monoclinic Ti4Ge2Ni5Si (#5) by BLYP (remark: doubtful: it includes the strain energy of another functional's geometry) -> energy of formation -0.26 eV/atom
trigonal Cd2ZnS3 (#156), Hg on the Cd site (Hg_Cd) (site 1 of 2), 1 out of 8 by PBEsol -> theoretical widest gap near the Fermi level 0.870 eV, theoretical gap between filled and empty levels 0.870 eV
tetragonal SrZn2Ag(110) (#123), t_film = 12.1 Å by PBE+D3 -> density of states within about 0.2 eV of the Fermi level 0.499 states/eV per atom
tetragonal ZrNi4As2 (#136) by PBE -> density of states within about 0.4 eV of the Fermi level 0.719 states/eV per atom
hexagonal Na2CuTiS4 (#187), neutral Cu-site vacancy (V_Cu), 32-site supercell, all Δμ = 0 relative to the elemental phases by PBEsol -> defect formation energy 0.70 eV
tetragonal FeCoB2 (#119), Cu on the Co site (Cu_Co), x_Cu = 12.5% by PBEsol -> density of states within about 0.4 eV of the Fermi level 0.560 states/eV per atom, spin polarisation near the Fermi level -38.27 %, net spin moment of the cell 10.52 μB, largest spin moment on one atom 1.401 μB
rhombohedral GeSb2S2Te2 (#160) by LDA (remark: doubtful: it includes the strain energy of another functional's geometry) -> energy of formation -0.20 eV/atom
Pb2ZrTiO6 (Pmm2), neutral Zr-on-Pb antisite, 30-atom cell, from the pure elements by MACE-MPA-0+D3(BJ) (machine-learned potential) -> defect formation energy -3.31 eV